DFT results

Cu2Sc3S3 (I4/mmm) was studied in r2SCAN meta-GGA, where its E_f equals -1.35 eV atom⁻¹.
Sn2GeAs4 (C2/m) (spin-restricted) was studied in r2SCAN+rVV10, where its E_f equals -0.05 eV atom⁻¹.
Ga2TaSe5 (P1) was studied in r2SCAN+rVV10, where its E_f equals -0.71 eV atom⁻¹.
MgNi4As3 (Imm2) was studied in r2SCAN+rVV10, where its E_f equals -0.38 eV atom⁻¹.
Within r2SCAN+rVV10, Al2HfS5 (P-1) (spin-restricted) is found to have an E_f of -1.38 eV atom⁻¹.
Within r2SCAN+rVV10, Cr2SnBi4 (P3m1) is found to have an E_f of 0.17 eV atom⁻¹.
Within r2SCAN meta-GGA, Pd2HfO6 (Pmn21) is found to have an E_f of -1.53 eV atom⁻¹.
CrNiC (Pnma) was studied in r2SCAN meta-GGA, where its E_f equals 0.09 eV atom⁻¹.
Y2CuHfO6 (Ibca) was studied in r2SCAN meta-GGA, where its E_f equals -3.15 eV atom⁻¹.
Within r2SCAN meta-GGA, ScMn (P4/mmm) is found to have an E_f of -0.05 eV atom⁻¹.
Within r2SCAN meta-GGA, SrRh2Se4 (P21/m) is found to have an E_f of -0.99 eV atom⁻¹.
Within r2SCAN+U+rVV10, TiW2O7 (P-1) is found to have an E_f of -2.44 eV atom⁻¹.
Within r2SCAN meta-GGA, Dy2Mo3Si4 (P21/c) is found to have an E_f of -0.70 eV atom⁻¹.
Within r2SCAN meta-GGA, ZrNbWN5 (Pbca) is found to have an E_f of -1.07 eV atom⁻¹.
La2Ge2VN5 (P212121) was studied in r2SCAN meta-GGA, where its E_f equals -1.04 eV atom⁻¹.
Cu4MoO5 (P4212) was studied in r2SCAN meta-GGA, where its E_f equals -1.10 eV atom⁻¹.
MgZr2SnO6 (P21/c) was studied in r2SCAN+rVV10, where its E_f equals -3.11 eV atom⁻¹.
La3O4 (C2/m) was studied in r2SCAN meta-GGA, where its E_f equals -3.48 eV atom⁻¹.
Ag2InGe (P21/m) was studied in r2SCAN meta-GGA, where its E_f equals -0.01 eV atom⁻¹.
YMgFe2 (R3m) was studied in r2SCAN meta-GGA, where its E_f equals 0.18 eV atom⁻¹.
VRh (Pm-3m) was studied in r2SCAN meta-GGA, where its E_f equals -0.30 eV atom⁻¹.
Within r2SCAN+rVV10, Mg2Fe2Se5 (Pbcm) is found to have an E_f of -0.80 eV atom⁻¹.
Within r2SCAN meta-GGA, Nd2Tb4O8(O2) (C2/c) is found to have an E_f of -3.46 eV atom⁻¹.
Sn4C (P-3m1) was studied in r2SCAN meta-GGA, where its E_f equals 0.05 eV atom⁻¹.